DFT results

Crystal  System  Theory  Remark  Result
HCO* → CO* + H* on Rh(111) at a CO precoverage of 6.0 nm⁻²  A = 1.01 nm²  harmonic transition-state theory on RPBE//rev-vdW-DF2  -  log10(k<sub>1</sub>/s⁻¹), forward step, T = 200 °C 9.1; log10(k<sub>1</sub>/s⁻¹), forward step, T = 300 °C 9.9; log10(k<sub>1</sub>/s⁻¹), forward step, T = 400 °C 10.4; log10 of the reverse reaction rate per site in s⁻¹ at unit coverages and 300 °C -0.8
CCCC_ad → 2 C2_ad on Ru(10-15)  -  harmonic transition-state theory on rev-vdW-DF2  this method missed its lab check on barriers  log10(k<sub>1</sub>/s⁻¹), forward step, T = 200 °C 8.1; log10(k<sub>1</sub>/s⁻¹), forward step, T = 300 °C 9.0; log10(k<sub>1</sub>/s⁻¹), forward step, T = 400 °C 9.7; log10 of the reverse reaction rate per site in s⁻¹ at unit coverages and 300 °C -1.6
BCl<sub>3</sub>* → BCl<sub>2</sub>* + Cl* on Mo(321) precovered with 23.4 B/nm²  A = 1.11 nm²  harmonic transition-state theory on rev-vdW-DF2  this method missed its lab check on clean surfaces' barriers; the surface itself rearranges; the layer rearranges into a lower form than its reference; an adsorbed state may be short-lived; the layer has a lower arrangement that the search missed; the saddle has no imaginary mode on a rigid slab; counts from the reactant's rearranged layer  log10(k<sub>1</sub>/s⁻¹), forward step, T = 200 °C 12.4; log10(k<sub>1</sub>/s⁻¹), forward step, T = 300 °C 12.5; log10(k<sub>1</sub>/s⁻¹), forward step, T = 400 °C 12.5
bromine transfer from adsorbed SiHBr<sub>3</sub> to the Si-terminated TiSi(210) surface (b < c < a setting) to form adsorbed SiHBr<sub>2</sub>  -  harmonic transition-state theory on rev-vdW-DF2  this method missed its lab check on barriers; it probably has a faster way to split  log10(k<sub>1</sub>/s⁻¹), forward step, T = 200 °C 10.9; log10(k<sub>1</sub>/s⁻¹), forward step, T = 300 °C 11.2; log10(k<sub>1</sub>/s⁻¹), forward step, T = 400 °C 11.4; log10 of the reverse reaction rate per site in s⁻¹ at unit coverages and 300 °C 4.8; log₁₀ of the surface reaction probability per collision from the gas phase at 300 °C 0.0